## EuGa₄ in #139, (1 0 0) facet, 8.6 Å slab
HSE06 results
computed energy band gap: 0.00 eV